Calculated properties

bare Ru(0001), reaction HfCl4 → HfCl3* + Cl* at a full inhibitor layer of 1,3-dimethylimidazol-2-ylidene (bound by IMe → C5H7N2* + ½ H2; 3.8 per nm²), 1.57 nm² cell / r2SCAN+rVV10 (remark: not checked against measurements; an unconfirmed saddle) / transition-state energy (relative to the separated reactants) 1.24 eV / activation barrier (from the adsorbed state) 1.75 eV / shift of the transition-state energy by the inhibitor (inhibited less uninhibited surface, each at its best site) 4.06 eV
α-quartz SiO2(0001) with a silanol number of 9.7 OH/nm² (all geminal), etch step (*O)2SiF(OH) + HF(g) + NH3(g) → (*O)2SiF2 + H2O(g) + NH3(g) (HF replacing OH, with NH3 as the proton's relay), lateral cell size: 1.44 nm² / r2SCAN+rVV10 (remark: this method missed its lab check on barriers; a higher saddle may lie on the way; the saddle covers only a later part of the step; the saddle may be that of another motion) / transition-state energy (relative to the separated reactants) -0.72 eV